{"compound": "Si-O scission by OH⁻ (aqueous, HSQ cluster model SiH3-OSiH3)", "system": "1 M etchant, 3 more waters treated explicitly, associative channel", "method": "ωB97M-V/C-PCM//B3LYP-D4", "remark": "this method missed its lab check; rough, as its top isn't a saddle", "Gibbs energy barrier at 25 °C (largest rise from the reactants or any minimum reached first) [kJ/mol]": 42.5, "log10 of the Eyring rate per bond in s⁻¹ (25 °C, 1 mol/L of etchant)": 5.4}
{"compound": "amorphous In-Zn oxide (In:Zn = 1:2)", "system": "O atom (bonded to 3 In and 1 Zn at 2.08 to 2.40 Å), defect-free, quenched sample 2", "method": "r²SCAN with semicore states", "remark": "such values missed their lab check; a learned potential made the glass", "quadrupole coupling C_Q of ¹⁷O [MHz]": 2.64}